Compound	Symmetry	System	Functional	Remark	Net spin moment of the cell [μB]	Largest spin moment on one atom [μB]
Ba<sub>3</sub>Ca<sub>3</sub>As<sub>2</sub>P<sub>4</sub>	P-62m	substitutional Ga impurity at the As site, 1 in 6	DFT-r2SCAN	-	2	0.387
Y<sub>2</sub>MnSnO<sub>6</sub>	R3	substitutional Pb impurity at the Y site (site 2 of 2), 1 in 8	DFT-r2SCAN	-	19	4.099
SrTiSi<sub>2</sub>O<sub>7</sub>	Cmcm	substitutional In impurity at the Ti site, 1 in 4	r2SCAN+rVV10	-	1	0.870
Fr<sub>3</sub>TeSe	P3	neutral Te vacancy (site 2 of 2), 30-atom cell	DFT-PBEsol	doubtful: the moment doesn't fit the electron count, so bands are partly filled on this k-mesh	0.750	0.014
CaB4O7	Pmn21	Cd substituting for B (site 2 of 2), 1 in 16	PBEsol+D3	-	1	0.496
Cs<sub>3</sub>GaF<sub>6</sub>	R-3	substitutional O impurity at the F site, 1 in 24	r2SCAN+rVV10	-	1	0.838
Al<sub>7</sub>P<sub>2</sub>As<sub>3</sub>Sb<sub>2</sub>	R3m	substitutional Si impurity at the P site (site 2 of 2), 1 in 8	optPBE-vdW	doubtful: the moment doesn't fit the electron count, so bands are partly filled on this k-mesh	0.550	0.039
ordered Mg<sub>0.25</sub>Cd<sub>0.75</sub>S<sub>0.375</sub>Se<sub>0.625</sub>	Cm	substitutional Sb impurity at the Mg site (site 1 of 2), 1 in 4	DFT-PBEsol	doubtful	0.222	0.068
NaHF<sub>2</sub>	R-3m	substitutional Pb impurity at the Na site, 1 in 8	optB88-vdW	-	1	0.645
Zn2SiO4-V	Imma	Ga substituting for Si, 1 in 4	DFT-r2SCAN	doubtful	0.500	0.091
Cd4ZnSe2Te3	Imm2	neutral Cd vacancy (site 4 of 4), 30-atom cell	r2SCAN+D4	doubtful: the moment doesn't fit the electron count, so bands are partly filled on this k-mesh	1.238	0.227
Ba<sub>6</sub>Ni<sub>5</sub>O<sub>15</sub>	R32	substitutional Y impurity at the Ba site (8-fold site), 1 in 6	PBEsol+U	-	5	1.945